First-principles data

Calculations on TaCo (space group Pnma) with r²SCAN yield a magnitude of the Co quadrupole coupling constant of 56.4 MHz and a maximum cobalt nuclear quadrupole resonance (NQR) frequency of 11.9 MHz. Calculations on C8H13NO5S (space group Cmc21) with r2SCAN+rVV10 yield a d$_{NN}$(H–N) of 1.02 Å, a d$_{NN}$(C–H) of 1.09 Å, a d$_{NN}$(C–O) of 1.21 Å and a d$_{NN}$(O–S) of 1.50 Å. Calculations on TlCaScCl$_{6}$ (space group No. 163) with HSE yield a theoretical E$_{gap}$ of 4.45 eV. With r²SCAN, we obtain for Y$_{11}$Ta$_{5}$O$_{28}$ (space group No. 6) a 4d orbital population per Y atom (occupied states) of 1.1, a barycentre of the filled part of the Y 4d band referenced to the valence band edge E$_{v}$ of -5.43 eV, a 5d orbital population per Ta atom (occupied states) of 2.4, a barycentre of the filled part of the Ta 5d band referenced to the valence band edge E$_{v}$ of -6.43 eV, a 2p orbital population per O atom (occupied states) of 4.9 and a barycentre of the filled part of the O 2p band referenced to the valence band edge E$_{v}$ of -5.04 eV. Calculations on KPdF$_{6}$ (space group No. 166) with r²SCAN yield an ε$_{2}$ at 0.5 eV excluding the intraband (Drude) term of 0.41, an ε$_{2}$ at 0.75 eV excluding the intraband (Drude) term of 0.21, an ε$_{2}$ at 1 eV excluding the intraband (Drude) term of 1.2, an ε$_{2}$ at 1.25 eV excluding the intraband (Drude) term of 2.1, an ε$_{2}$ at 1.5 eV excluding the intraband (Drude) term of 1.6 and an ε$_{2}$ at 2 eV excluding the intraband (Drude) term of 1.3. Calculations on LaNi$_{4}$Sn$_{12}$ (space group No. 204) with r²SCAN yield a mean Bader charge on lanthanum atoms of 1.42 e, a mean Bader charge on nickel atoms of -0.58 e and a mean Bader charge on tin atoms of 0.08 e. Calculations on Ba$_{3}$ZnSb$_{2}$O$_{9}$ (space group No. 164) with r²SCAN yield a band gap pressure coefficient of 58.4 meV/GPa, a theoretical ∂E$_{g}$/∂(ln V) of -8.16 eV, a theoretical slope of the minimum direct gap vs. ln(V/V$_{0}$) of -8.01 eV and a bulk modulus (K) of 140 GPa. Calculations on In$_{6}$Sn$_{8}$S$_{19}$ (space group No. 1) with r²SCAN yield a d$_{NN}$(Sn–S) of 2.50 Å and a d$_{NN}$(In–S) of 2.53 Å. Calculations on Cs$_{2}$In$_{2}$Bi$_{2}$O (space group No. 12) with r2SCAN+rVV10 yield a mean atomic volume of 34.2 Å³ per atom. With HSE, we obtain for Ag2SnF6 (space group P21/c) a theoretical minimum direct band gap of 3.62 eV, a theoretical SOC-corrected band gap of 3.46 eV and a theoretical min. direct gap (incl. SOC) of 3.54 eV. Calculations on Ca$_{5}$Mn$_{8}$O$_{13}$ (space group No. 160) with r2SCAN+U yield an energy above the convex hull of 24 meV atom⁻¹ and a density of 4.53 g/cc. Calculations on CaLaAu$_{2}$ (space group No. 225) with r²SCAN yield a d$_{NN}$(Ca–Au) of 3.20 Å and a d$_{NN}$(La–Au) of 3.20 Å. With r2SCAN+rVV10, we obtain for Hg2CdTeSe2 (space group Cmc21) a Fermi-level DOS projected onto Hg 5d orbitals (per eV per Hg atom) of 0.00, a Fermi-level DOS projected onto Cd 4d orbitals (per eV per Cd atom) of 0.00, a Fermi-level DOS projected onto Te 5s orbitals (per eV per Te atom) of 0.00, a Fermi-level DOS projected onto Te 5p orbitals (per eV per Te atom) of 0.003 and a Fermi-level DOS projected onto Se 4p orbitals (per eV per Se atom) of 0.003. Calculations on Cs$_{2}$ZrCl$_{8}$ (space group No. 12) with r2SCAN+rVV10 yield a shortest Cl–Cl distance of 2.03 Å, a d$_{NN}$(Zr–Cl) of 2.45 Å and a d$_{NN}$(Cs–Cl) of 3.44 Å. Calculations on iron metagermanate clinopyroxene (space group No. 15) with r2SCAN+U yield a Pugh ratio (K/G) of 2.37, a longitudinal wave speed c$_{L}$ of 6.19 km/s, a transverse sound velocity of 3.22 km/s, an average speed of sound of 3.60 km/s, a Θ$_{D}$ of 475 K and a minimum lattice thermal conductivity of 1.4 W/mK. Calculations on Pd$_{12}$Pt$_{5}$Au (space group No. 12) with r²SCAN yield a mean Bader charge on palladium atoms of 0.08 e, a mean Bader charge on platinum atoms of -0.17 e and a mean Bader charge on gold atoms of -0.12 e. Calculations on Mn$_{2}$Fe$_{5}$Si$_{8}$O$_{24}$ (space group No. 58) with HSE yield a theoretical E$_{gap}$ of 1.64 eV. With r²SCAN, we obtain for Y$_{2}$Au$_{2}$Al (space group No. 127) a reflectivity (450 nm) of 46 %, a reflectivity (550 nm) of 50 %, a reflectivity (633 nm) of 68 % and a reflectivity (650 nm) of 69 %. Calculations on C$_{26}$H$_{18}$I$_{2}$N$_{2}$Pd (space group No. 2) with r2SCAN+rVV10 yield an electron DOS effective mass of 6.0 m₀, an effective density of states for electrons at room temperature of 3.7e+20 per cm³, an energy separation between the two lowest conduction bands of 0.09 eV, an effective hole mass of 9.2 m₀, a m*$_{DOS}$,h of 6.2 m₀ and a N$_{v}$ at room temperature of 3.9e+20 per cm³. Calculations on SrIn$_{2}$P$_{2}$ (space group No. 166) with r2SCAN+rVV10 yield a Pugh ratio (K/G) of 1.57, a longitudinal wave speed c$_{L}$ of 4.75 km/s, a transverse sound velocity of 2.79 km/s, an average speed of sound of 3.09 km/s, a Θ$_{D}$ of 310 K and a minimum lattice thermal conductivity of 0.65 W/mK. With r²SCAN, we obtain for Pd$_{8}$GaGe$_{2}$ (space group No. 12) a g(E$_{F}$) of 0.40 per eV per atom. With r²SCAN, we obtain for Sc$_{3}$Zr$_{3}$TiN$_{8}$ (space group No. 166) an ε$_{2}$ at 3 eV excluding the intraband (Drude) term of 9.6 and an ε$_{2}$ at 5 eV excluding the intraband (Drude) term of 8.0. Calculations on AgTi$_{2}$(PO$_{4}$)$_{3}$ (silver titanium phosphate) (space group No. 167) with r²SCAN yield a silver electric field gradient (V$_{zz}$) of -5.16 ×10²¹ V/m², a silver electric field gradient (EFG) asymmetry parameter of 0.00, a titanium electric field gradient (V$_{zz}$) of 0.178 ×10²¹ V/m², a titanium electric field gradient (EFG) asymmetry parameter of 0.00, a magnitude of the Ti quadrupole coupling constant of 1.07 MHz and a maximum titanium nuclear quadrupole resonance (NQR) frequency of 0.228 MHz. With r²SCAN, we obtain for BaAg$_{2}$In$_{3}$ (space group No. 12) a 5p orbital population per Ba atom (occupied states) of 6.0, a mean energy of the filled barium 5p states measured from the Fermi level of -13.83 eV, a 4d orbital population per Ag atom (occupied states) of 9.8, a mean energy of the filled silver 4d states measured from the Fermi level of -5.04 eV, a 5s orbital population per In atom (occupied states) of 1.3 and a mean energy of the filled indium 5s states measured from the Fermi level of -5.32 eV. Calculations on Sc$_{2}$PdAg (space group No. 225) with r²SCAN yield a ΔH$_{f}$ of -0.57 eV/atom. Calculations on CuIr2B2 (space group I4/mmm) with r²SCAN yield an ε$_{2}$ at 0.5 eV excluding the intraband (Drude) term of 25, an ε$_{2}$ at 0.75 eV excluding the intraband (Drude) term of 12, an ε$_{2}$ at 1 eV excluding the intraband (Drude) term of 7.7, an ε$_{2}$ at 1.25 eV excluding the intraband (Drude) term of 11, an ε$_{2}$ at 1.5 eV excluding the intraband (Drude) term of 13 and an ε$_{2}$ at 2 eV excluding the intraband (Drude) term of 21. With r2SCAN+rVV10, we obtain for Rb$_{2}$NpI$_{5}$Cl (space group No. 107) a net magnetic moment μ of 0.00 Bohr magnetons per atom. With r²SCAN, we obtain for CaRhGa$_{6}$ (space group No. 123) a plasma frequency ω$_{p}$ of 5.66 eV, a v$_{F}$,rms of 8.92 ×10⁵ m/s, an interconnect figure of merit ρλ of 14.3 ×10⁻¹⁶ Ω m², a minimum unscreened plasma frequency of 4.70 eV, a largest principal value of ω$_{p}$ of 6.08 eV and a resistivity–mean free path product along the best axis of 12.2 ×10⁻¹⁶ Ω m². With r²SCAN, we obtain for TiMn4Sn (space group F-43m) a plasma frequency ω$_{p}$ of 2.03 eV, a v$_{F}$,rms of 1.61 ×10⁵ m/s and an interconnect figure of merit ρλ of 20.6 ×10⁻¹⁶ Ω m². Calculations on K2Mg(SeO4)2·6H2O (space group P21/c) with r²SCAN yield a modulus of elasticity in shear of 11.0 GPa, a Young's modulus of 28.8 GPa, a Poisson ratio of 0.31, a density of 2.40 g/cc, a bulk modulus (K) of 25.3 GPa and a Ranganathan–Ostoja-Starzewski anisotropy index of 0.46. As measured, it has a density of 2.3645 g/cm³ (293 K). With r²SCAN, we obtain for Ba5(AsO4)3S (space group P21/m) a band gap pressure coefficient of 28.7 meV/GPa, a theoretical ∂E$_{g}$/∂(ln V) of -1.67 eV, a theoretical slope of the minimum direct gap vs. ln(V/V$_{0}$) of -1.61 eV, a d ln μ/d ln V of the magnetic moment μ of -0.08 and a bulk modulus (K) of 58.4 GPa. Calculations on C$_{10}$H$_{6}$O$_{4}$ (space group No. 14) with r2SCAN+rVV10 yield an average Bader volume of C of 9.4 Å³, an average Bader volume of H of 5.5 Å³ and an average Bader volume of O of 15.9 Å³.